interstitial B inside the layer in free-standing monolayer 2H-MoTe2 | r2SCAN+rVV10 (remark: not checked against measurements) | binding energy of the free neutral atom to the sheet (positive if bound) 4.87 eV
O_ad on free-standing ML SnO | rev-vdW-DF2 (remark: not checked against measurements) | binding energy of the free neutral atom to the sheet (positive if bound) 4.14 eV